First-principles data

* β-Si3N4(0001) (NH2: 6.0 nm⁻², NH: 6.0 nm⁻²), band of the antisymmetric N-H stretch of hydrogen-bonded NH2 bonded to Si (one mode per cell) at the reacting site after the step N-H* + N-Hf(NH2)3* → (N)2Hf(NH2)2* + NH3 (earlier: HfCl4 binds at N-H and loses Cl as HCl, then NH3 replaces the grafted group's Cl with NH2, releasing HCl (three times)), simulation cell of 1.5 nm²: rev-vdW-DF2 (remark: not checked against measurements; the product may have lower forms) infrared band strength per cell for out-of-plane polarisation 4.8 km/mol
* pristine Mo(110) slab, band of the bend of NH bonded to C and two Mo (mixed with the bend of CH bonded to two C and Mo; the 3rd highest in wavenumber of 3 such; one mode per cell) at the reacting site after the step aniline → NHPh* + H* (aniline dissociates at a bond to H), simulation cell of 1.1 nm²: DFT-PBEsol (remark: not checked against measurements; the product may have lower forms) infrared band strength per cell for out-of-plane polarisation 1.0 km/mol